According to PBEsol, ordered Mg₀.₈Zn₀.₂In (space group P4/mmm) (remark: doubtful) has an electronic density of states near the Fermi level (within about 0.2 eV) of 0.372 states/eV per atom.
At the r2SCAN level, the (100) surface of BaPt2Al2 (space group P4/nmm) (11.1 Å film) shows an electronic density of states near the Fermi level (within about 0.2 eV) of 0.492 states/eV per atom.
At the HSE06 level, Ge₂Zn₂Zr (space group Cmcm) shows an electronic density of states near the Fermi level (within about 0.2 eV) of 0.249 states/eV per atom.
According to PBEsol, a (110) surface slab of Al₂NiPt (about 8 Å thick, with Fe for the outermost Al) has an electronic density of states near the Fermi level (within about 0.2 eV) of 0.998 states/eV per atom, a spin polarization near E_F of -60.60 % and a largest atomic spin magnetic moment of 3.162 μB.
At the r2SCAN+D3(BJ) level, a two-dimensional crystal of Se₃V₂ (space group C2/m) (2 layers) (remark: doubtful: the average over energy may be far from the value at the Fermi level itself, and can even change the other way) shows an electronic density of states near the Fermi level (within about 0.2 eV) of 0.386 states/eV per atom.
At the r2SCAN level, a (101) surface slab of AgCu₅Pt₄ (about 8 Å thick ({501} on the underlying tetragonal axes)) shows an electronic density of states near the Fermi level (within about 0.2 eV) of 0.662 states/eV per atom.
According to r2SCAN, a two-dimensional crystal of CSeTa₂Te (space group P3m1) (1 layer) has an electronic density of states near the Fermi level (within about 0.2 eV) of 0.188 states/eV per atom.
According to LDA, MnNiP (space group P4/nmm) has an electronic density of states near the Fermi level (within about 0.2 eV) of 0.899 states/eV per atom, a spin polarization near E_F of -0.04 % and a largest atomic spin magnetic moment of 3.330 μB.
At the PBEsol level, a (110) surface slab of HfInPd₂ (about 10 Å thick) shows an electronic density of states near the Fermi level (within about 0.2 eV) of 0.544 states/eV per atom.
At the vdW-DF2 level, the (100) surface of InScZr (space group I4mm) (8.2 Å film) shows an electronic density of states near the Fermi level (within about 0.2 eV) of 1.247 states/eV per atom.
According to r2SCAN+SOC, the (010) surface of AuAg4Al (space group Cmmm) (12.5 Å film) has an electronic density of states near the Fermi level (within about 0.2 eV) of 0.304 states/eV per atom.
At the optB86b-vdW level, the (110) surface of Au₃NiPd₂Sn₆ (space group C2/m) (8.1 Å film) shows an electronic density of states near the Fermi level (within about 0.2 eV) of 0.552 states/eV per atom.